Computed values

r2SCAN ΔSCF on r2SCAN+rVV10 geometries predicts that an S atom (bonded to 2 O, and to Ni of the surface) of intact adsorbed SO2 on pristine NiSi(010) in the Pnma setting with b as the smallest lattice parameter (surface coverage 0.89 nm⁻²) (remark: not checked against measurements; the thin slab distorts; the surface is metastable, as it has a lower form) has a S 2p3/2 BE shift from S with 2 bonded O neighbors in SO$_2$ vapor (WF of the adsorbate-free surface added) of -5.25 eV, a S 2p3/2 binding-energy shift excluding final-state relaxation, with the pre-adsorption surface work function added (reference: S bonded to 2 O in gas-phase SO$_2$) of -0.92 eV and a final-state (FS) term of the S 2p3/2 CLS (ref. S bound to 2 O in SO$_2$ gas, adsorbate-free surface WF added) of -4.33 eV.